Within r2SCAN, GaScO₃ (space group Pnma, orthorhombic) is found to have a bulk modulus B of 203 GPa.